formula & symmetry & functional & calculated band gap Eg [eV] \\
\hline
Au2BeGa2 & P3m1 & DFT-r2SCAN & 0.00 \\
CaGe3Br8 & R-3m & DFT-HSE06 & 2.99 \\
β-thorium tetrachloride & - & DFT-HSE06 & 5.34 \\
RbBa2Nb3O10 & Amm2 & DFT-HSE06 & 2.84 \\